{"compound": "γ-Ca2SiO4", "space_group": "Pnma", "system": "(010) surface, ending in half a plane of Ca over O, from the bulk band edges", "method": "r2SCAN", "electron affinity [eV]": 0.78}
{"compound": "CrThS3", "space_group": "Pnma", "system": "(100) surface, ending in 2 S over Th and S, from the bulk band edges", "method": "HSE06", "electron affinity [eV]": 3.13}
{"compound": "In₂GeSe", "space_group": "I4̄2d", "system": "(001) slab, terminated by half a plane of In, with GeSe beneath, from the bulk band edges", "method": "r²SCAN+rVV10", "electron affinity [eV]": 4.53}
{"compound": "rutile MnF2", "space_group": "P42/mnm", "system": "(101) surface, ending in F over Mn, from the bulk band edges", "method": "HSE06", "electron affinity [eV]": 2.33}
{"compound": "Na₂CaP₂O₇", "space_group": "P1̄", "system": "(011) slab, Ca-terminated, with 2 O beneath, from the bulk band edges", "method": "r2SCAN", "electron affinity [eV]": -0.08}
{"compound": "TiSn₄O₁₀", "space_group": "P1̄", "system": "(012) slab, terminated by 5 O, with Ti₂Sn₃ beneath, from the bulk band edges", "method": "HSE06", "electron affinity [eV]": 5.21}
{"compound": "Y₄N₂Te₂Se", "space_group": "C2/m", "system": "(201̄) slab, terminated by half a plane of Se, with YTe beneath, from the bulk band edges", "method": "r2SCAN", "electron affinity [eV]": 4.06}
{"compound": "Y₂FeCrO₆", "space_group": "P2₁/c", "system": "(010) slab, terminated by 2 O, with Y beneath, from the bulk band edges", "method": "r²SCAN+U", "electron affinity [eV]": 3.64}
{"compound": "Bi₂OS₂", "space_group": "C2/m", "system": "(401̄) slab, terminated by half a plane of Bi, with S (out of OS), O (out of OS), half a plane of Bi and S beneath, from the bulk band edges", "method": "HSE06", "electron affinity [eV]": 3.18}
{"compound": "LaMoN₃", "space_group": "R3c", "system": "(112̄0) slab, terminated by half a plane of N, with half a plane of N and N beneath, from the bulk band edges", "method": "HSE06", "electron affinity [eV]": 3.70}
{"compound": "YPtSb", "space_group": "F-43m", "system": "(311) surface, ending in Y over Sb, from the bulk band edges", "method": "HSE06", "electron affinity [eV]": 2.08}
{"compound": "BaTeS₃", "space_group": "Pnma", "system": "(011) slab, terminated by half a plane of Te, with S beneath, from the bulk band edges", "method": "r²SCAN+rVV10", "electron affinity [eV]": 3.43}
{"compound": "CaZn3(CO3)4", "space_group": "R32", "system": "(11-23) surface, ending in O over 2 O, O and Ca, from the bulk band edges", "method": "HSE06", "electron affinity [eV]": 1.68}
{"compound": "Cu₂CdSnTe₃Se", "space_group": "Cm", "system": "(010) slab, CdSnTeSe-terminated, with Cu beneath, from the bulk band edges", "method": "HSE06", "electron affinity [eV]": 4.64}
{"compound": "BaWO₄-II", "system": "(001) slab, O-terminated, with 2 O beneath, from the bulk band edges", "method": "HSE06", "electron affinity [eV]": 1.54}
{"compound": "clinopyroxene MgGeO3", "space_group": "C2/c", "system": "(110) surface, ending in O over Mg, from the bulk band edges", "method": "r2SCAN", "electron affinity [eV]": 3.90}
{"compound": "Bi3AuO6", "space_group": "P2/m", "system": "(10-1) surface, ending in half a plane of Bi over 2 O, from the bulk band edges", "method": "HSE06", "electron affinity [eV]": 3.50}
{"compound": "Sr₂Mn₂O₅", "space_group": "Pbam", "system": "(100) slab, terminated by O (out of SrO), with Mn, Sr (out of SrO) and O beneath, from the bulk band edges", "method": "r²SCAN+U", "electron affinity [eV]": 2.30}
{"compound": "Be2SeS", "space_group": "I-42d", "system": "(102) surface, ending in Be2SeS over Be2SeS, from the bulk band edges", "method": "r2SCAN", "electron affinity [eV]": 3.13}
{"compound": "AgPb4O4Cl", "space_group": "P4/n", "system": "(101) surface, ending in Pb over Pb, from the bulk band edges", "method": "HSE06", "electron affinity [eV]": 2.24}
{"compound": "K₄Fe₂O₅", "space_group": "P2₁/c", "system": "(100) slab, K-terminated, with O beneath, from the bulk band edges", "method": "r²SCAN+U", "electron affinity [eV]": 0.24}
{"compound": "Nb₃Cl₈", "space_group": "P3̄m1", "system": "(0001) slab, terminated by 3 Cl, with Cl beneath, from the bulk band edges", "method": "HSE06", "electron affinity [eV]": 4.06}
{"compound": "Th(C2O4)2·2H2O", "space_group": "C2/c", "system": "(100) surface, ending in H over H, half a plane of O and O, from the bulk band edges", "method": "r²SCAN+rVV10", "electron affinity [eV]": 2.94}
{"compound": "mawsonite Cu₆Fe₂SnS₈", "system": "(110) slab, terminated by half a plane of Cu, with 2 S beneath, from the bulk band edges", "method": "r2SCAN", "electron affinity [eV]": 5.12}
{"compound": "Cd₃BeTe₄", "space_group": "I4̄2m", "system": "(110) slab, CdBeTe₂-terminated, with Te beneath, from the bulk band edges", "method": "r²SCAN+rVV10", "electron affinity [eV]": 3.87}
{"compound": "PbZr₃O₇", "space_group": "P2₁/m", "system": "(101) slab, O-terminated, with PbZr beneath, from the bulk band edges", "method": "r2SCAN", "electron affinity [eV]": 2.21}
{"compound": "distorted perovskite CaHfS₃", "system": "(100) slab, terminated by 2 S, with Ca beneath, from the bulk band edges", "method": "HSE06", "electron affinity [eV]": 4.31}
{"compound": "Cs₂KVF₆", "space_group": "R3̄m", "system": "(011̄2) slab, KVF₄-terminated, with F beneath, from the bulk band edges", "method": "HSE06", "electron affinity [eV]": 1.42}
{"compound": "AgInSeS", "space_group": "I2₁2₁2₁", "system": "(101) slab, Ag-terminated, with S beneath, from the bulk band edges", "method": "r²SCAN+rVV10", "electron affinity [eV]": 5.11}
{"compound": "Cu₂InGaTe₄", "space_group": "I4̄", "system": "(001) slab, terminated by half a plane of CuIn, with 2 Te beneath, from the bulk band edges", "method": "HSE06", "electron affinity [eV]": 3.56}
{"compound": "Sr₂MgRhO₆", "space_group": "I4/m", "system": "(110) slab, O-terminated, with MgRhO₂ beneath, from the bulk band edges", "method": "HSE06", "electron affinity [eV]": 5.69}
{"compound": "AgHg2InS4", "space_group": "I-42m", "system": "(110) surface, ending in half a plane of Hg2S2 over AgInS2, from the bulk band edges", "method": "HSE06", "electron affinity [eV]": 5.48}